Computed values

1. borosilicate glass with an atomic ratio B:Si = 4:15 (modeled as Si30B8O72), one He atom, at one cell's bottleneck, in a ring of 6 Si, 2 B and 8 O atoms, centred 2.07 Å from the nearest atom of the undisturbed glass, closest contact He to O 2.26 Å, at the transition state: r2SCAN+rVV10 (remark: the glass is a bond-switching model) Bader charge on He -0.02 e, maximum atomic displacement of the glass 0.20 Å, glass-network distortion energy ΔE_dist 0.07 eV
2. TaC [Fm-3m], He bound to the C vacancy, He coordinated by 3 Ta and 3 C: r²SCAN Bader charge on He -0.14 e, He Bader volume 4.3 Å3